First-principles data

## amorphous InGaZnO₄, O atom (bonded to 2 Ga; to 2 Ga and 1 Zn without the defect; 1.84 Å from the defect) at interstitial H (charge +1; as a hydroxyl; nearest metals In at 2.5 Å, In at 2.7 Å, Ga at 2.7 Å, Ga at 2.9 Å and In at 3.1 Å)
DFT (r2SCAN) results
remark: not checked against measurements; a learned potential made the glass; without the cell's charged background, about 0.2 eV higher per unit of positive charge; with the core hole its sign may differ
initial-state chemical shift of the O 1s binding energy from its mean in the defect-free film: -0.18 eV
initial-state O 1s core-level shift (CLS) from the same atom's binding energy in the pristine structure: -0.21 eV

## amorphous In-Zn-O with In:Zn = 1:1, O atom (bonded to 2 In and 2 Zn; 3.93 Å from the defect) at interstitial H (charge -1; as H on metal; nearest metals In at 1.8 Å, Zn at 1.9 Å, In at 2.5 Å, In at 2.8 Å and Zn at 2.8 Å)
DFT (r2SCAN) results
remark: not checked against measurements; a learned potential made the glass; usually not the lowest form at this charge; without the cell's charged background, about 0.2 eV higher per unit of positive charge; with the core hole its sign may differ
initial-state chemical shift of the O 1s binding energy from its mean in the defect-free film: 0.13 eV
initial-state O 1s core-level shift (CLS) from the same atom's binding energy in the pristine structure: 0.13 eV

## amorphous In-Ga-Zn-O (In:Ga:Zn = 10:1:1), O atom (bonded to 3 In; 2.95 Å from the defect) at an O vacancy holding one H (charge -1; as H on metal; the missing O was bonded to 2 In and 1 Ga; nearest metals Ga at 2.0 Å, In at 2.7 Å, In at 3.0 Å, In at 3.1 Å and In at 3.4 Å)
DFT (r2SCAN) results
remark: not checked against measurements; a learned potential made the glass; it may ionize in a larger cell; metals trap two of the electrons, and in HSE06 such forms are almost never as stable as charge +1; includes a lasting rearrangement of the glass; without the cell's charged background, about 0.2 eV higher per unit of positive charge; with the core hole its sign may differ
initial-state chemical shift of the O 1s binding energy from its mean in the defect-free film: 0.67 eV
initial-state O 1s core-level shift (CLS) from the same atom's binding energy in the pristine structure: 0.66 eV

## amorphous In-Ga-Zn-O (In:Ga:Zn = 2:3:1), O atom (bonded to 1 In, 1 Ga and 2 Zn; 3.56 Å from the defect) at interstitial H (charge +1; as a hydroxyl; nearest metals Ga at 2.4 Å, Zn at 2.8 Å, In at 2.8 Å, In at 3.4 Å and In at 3.5 Å)
DFT (r2SCAN) results
remark: not checked against measurements; a learned potential made the glass; without the cell's charged background, about 0.2 eV higher per unit of positive charge; with the core hole its sign may differ
initial-state chemical shift of the O 1s binding energy from its mean in the defect-free film: 0.19 eV
initial-state O 1s core-level shift (CLS) from the same atom's binding energy in the pristine structure: 0.32 eV

## amorphous In-Ga-Zn oxide (In:Ga:Zn = 4:2:3), O atom (of a hydroxyl; neighbours Ga at 1.96 Å (which has 3 O), Zn at 1.99 Å (4 O), In at 2.30 Å (5 O); H at 1.035 Å; 1.04 Å from the defect) at an O vacancy holding two H (charge +2; as one H on metal and a hydroxyl; the missing O was bonded to 2 In and 2 Ga; nearest metals Ga at 1.8 Å, Ga at 2.2 Å, In at 2.4 Å, In at 2.5 Å and Zn at 3.5 Å)
DFT (r2SCAN) results
remark: not checked against measurements; a learned potential made the glass; without the cell's charged background, about 0.2 eV higher per unit of positive charge; with the core hole its sign may differ
initial-state chemical shift of the O 1s binding energy from its mean in the defect-free film: 1.39 eV
initial-state O 1s core-level shift (CLS) from the same atom's binding energy in the pristine structure: 1.80 eV

## amorphous In-Ga-O with In:Ga = 1:1, O atom (bonded to 4 In; 3.61 Å from the defect) at interstitial H (charge +1; as a hydroxyl; nearest metals In at 2.6 Å, In at 2.7 Å, In at 2.7 Å, In at 3.0 Å and Ga at 3.0 Å)
DFT (r2SCAN) results
remark: not checked against measurements; a learned potential made the glass; includes a lasting rearrangement of the glass; without the cell's charged background, about 0.2 eV higher per unit of positive charge; with the core hole its sign may differ
initial-state chemical shift of the O 1s binding energy from its mean in the defect-free film: 0.23 eV
initial-state O 1s core-level shift (CLS) from the same atom's binding energy in the pristine structure: 0.25 eV

## amorphous In-Ga-Zn-O (In:Ga:Zn = 1:2:1), O atom (neighbours Ga at 1.83 Å (which has 4 O), Ga at 1.85 Å (4 O), Zn at 1.99 Å (5 O); 2.86 Å from the defect) at an O vacancy holding one H (charge +1; as H on metal; the missing O was bonded to 1 In, 2 Ga and 1 Zn; nearest metals Zn at 1.9 Å, In at 2.0 Å, Ga at 2.4 Å, Ga at 2.9 Å and Ga at 3.2 Å)
DFT (r2SCAN) results
remark: not checked against measurements; a learned potential made the glass; includes a lasting rearrangement of the glass; without the cell's charged background, about 0.2 eV higher per unit of positive charge; with the core hole its sign may differ
initial-state chemical shift of the O 1s binding energy from its mean in the defect-free film: 0.39 eV
initial-state O 1s core-level shift (CLS) from the same atom's binding energy in the pristine structure: 0.30 eV

## amorphous In₂O₃, O atom (bonded to 4 In; 2.59 Å from the defect) at interstitial H (charge -1; as H on metal; nearest metals In at 1.8 Å, In at 2.0 Å, In at 2.5 Å, In at 3.3 Å and In at 3.7 Å)
DFT (r2SCAN) results
remark: not checked against measurements; a learned potential made the glass; usually not the lowest form at this charge; without the cell's charged background, about 0.2 eV higher per unit of positive charge; with the core hole its sign may differ
initial-state chemical shift of the O 1s binding energy from its mean in the defect-free film: 0.46 eV
initial-state O 1s core-level shift (CLS) from the same atom's binding energy in the pristine structure: -0.20 eV

## amorphous In-Ga-Zn-O (In:Ga:Zn = 2:1:1), O atom (bonded to 2 In and 1 Ga; to 2 In, 1 Ga and 1 Zn without the defect; 3.66 Å from the defect) at an O vacancy (charge 0; the missing O was bonded to 1 In, 1 Ga and 1 Zn; nearest metals Zn at 1.5 Å, Ga at 1.7 Å, In at 2.1 Å, Ga at 2.9 Å and Zn at 3.5 Å)
DFT (r2SCAN) results
remark: not checked against measurements; a learned potential made the glass; with the core hole its sign may differ
initial-state chemical shift of the O 1s binding energy from its mean in the defect-free film: -0.03 eV
initial-state O 1s core-level shift (CLS) from the same atom's binding energy in the pristine structure: -0.32 eV

## amorphous In-Ga-Zn-O (In:Ga:Zn = 3:1:1), O atom (neighbours Zn at 1.95 Å (which has 4 O), Zn at 1.96 Å (4 O), Zn at 2.05 Å (4 O), In at 2.23 Å (6 O); 2.9 Å from the defect) at an O vacancy (charge +2; the missing O was bonded to 2 In and 2 Zn; nearest metals In at 2.0 Å, Zn at 2.3 Å, Zn at 2.3 Å, In at 3.0 Å and Zn at 3.4 Å)
DFT (r2SCAN) results
remark: not checked against measurements; a learned potential made the glass; includes a lasting rearrangement of the glass; without the cell's charged background, about 0.2 eV higher per unit of positive charge; with the core hole its sign may differ
initial-state chemical shift of the O 1s binding energy from its mean in the defect-free film: 0.61 eV
initial-state O 1s core-level shift (CLS) from the same atom's binding energy in the pristine structure: 0.76 eV

## amorphous Ga-Zn-O with Ga:Zn = 2:1, O atom (bonded to 3 Ga; 3.30 Å from the defect) at an O vacancy holding one H (charge +1; as H on metal; the missing O was bonded to 3 Ga; nearest metals Ga at 1.8 Å, Ga at 2.0 Å, Ga at 2.3 Å, Zn at 3.2 Å and Ga at 3.3 Å)
DFT (r2SCAN) results
remark: not checked against measurements; a learned potential made the glass; without the cell's charged background, about 0.2 eV higher per unit of positive charge; with the core hole its sign may differ
initial-state chemical shift of the O 1s binding energy from its mean in the defect-free film: 0.14 eV
initial-state O 1s core-level shift (CLS) from the same atom's binding energy in the pristine structure: 0.37 eV

## amorphous In-Ga-Zn-O (In:Ga:Zn = 3:1:2), O atom (bonded to 3 In; 3.87 Å from the defect) at an O vacancy (charge +2; the missing O was bonded to 3 In and 1 Zn; nearest metals In at 2.4 Å, In at 2.4 Å, In at 2.4 Å, Zn at 2.9 Å and In at 3.2 Å)
DFT (r2SCAN) results
remark: not checked against measurements; a learned potential made the glass; without the cell's charged background, about 0.2 eV higher per unit of positive charge; with the core hole its sign may differ
initial-state chemical shift of the O 1s binding energy from its mean in the defect-free film: -0.25 eV
initial-state O 1s core-level shift (CLS) from the same atom's binding energy in the pristine structure: 0.01 eV

## amorphous In-Ga-Zn-O (In:Ga:Zn = 1:3:6), O atom (bonded to 1 In and 3 Zn; 3.84 Å from the defect) at interstitial H (charge +1; as a hydroxyl; nearest metals Ga at 2.4 Å, In at 2.6 Å, In at 2.6 Å, Zn at 2.7 Å and Zn at 2.9 Å)
DFT (r2SCAN) results
remark: not checked against measurements; a learned potential made the glass; without the cell's charged background, about 0.2 eV higher per unit of positive charge; with the core hole its sign may differ
initial-state chemical shift of the O 1s binding energy from its mean in the defect-free film: 0.31 eV
initial-state O 1s core-level shift (CLS) from the same atom's binding energy in the pristine structure: 0.17 eV

## amorphous In-Zn-O with In:Zn = 1:5, O atom (bonded to 4 Zn; 2.98 Å from the defect) at interstitial H (charge -1; as H on metal; nearest metals Zn at 1.7 Å, Zn at 1.9 Å, Zn at 2.3 Å, Zn at 2.6 Å and Zn at 3.1 Å)
DFT (r2SCAN) results
remark: not checked against measurements; a learned potential made the glass; usually not the lowest form at this charge; without the cell's charged background, about 0.2 eV higher per unit of positive charge; with the core hole its sign may differ
initial-state chemical shift of the O 1s binding energy from its mean in the defect-free film: 0.21 eV
initial-state O 1s core-level shift (CLS) from the same atom's binding energy in the pristine structure: -0.01 eV

## amorphous Ga-Zn-O with Ga:Zn = 5:1, O atom (bonded to 3 Ga; 3.12 Å from the defect) at an O vacancy holding two H (charge 0; as two H on metals; the missing O was bonded to 3 Ga; nearest metals Ga at 1.6 Å, Ga at 2.0 Å, Ga at 2.1 Å, Ga at 3.5 Å and Ga at 3.5 Å)
DFT (r2SCAN) results
remark: not checked against measurements; a learned potential made the glass; with the core hole its sign may differ
initial-state chemical shift of the O 1s binding energy from its mean in the defect-free film: 0.24 eV
initial-state O 1s core-level shift (CLS) from the same atom's binding energy in the pristine structure: -0.25 eV

## amorphous In-Ga-Zn-O (In:Ga:Zn = 5:1:3), O atom (bonded to 2 In and 1 Zn; to 2 In, 1 Ga and 1 Zn without the defect; 3.64 Å from the defect) at interstitial H (charge +1; as a hydroxyl; nearest metals In at 2.5 Å, In at 2.7 Å, Zn at 2.8 Å, In at 2.9 Å and In at 3.0 Å)
DFT (r2SCAN) results
remark: not checked against measurements; a learned potential made the glass; without the cell's charged background, about 0.2 eV higher per unit of positive charge; with the core hole its sign may differ
initial-state chemical shift of the O 1s binding energy from its mean in the defect-free film: -0.13 eV
initial-state O 1s core-level shift (CLS) from the same atom's binding energy in the pristine structure: -0.11 eV